- CaRu2GeSi in I4mm: r2SCAN states at the Fermi level 0.33 per eV per atom
- CrHfB$_2$ in Amm2, no. 38: r2SCAN elastic constant (C44) 185 GPa, elastic constant (C55) 188 GPa, elastic constant (C66) 216 GPa
- Yb$_2$CuS$_2$O$_{14}$Te$_2$ in P-1, no. 2: HSE06 computed band gap 4.1 eV
- MoTmO$_4$F in P2$_1$/c, no. 14: r2SCAN distance to the next valence band 0.02 eV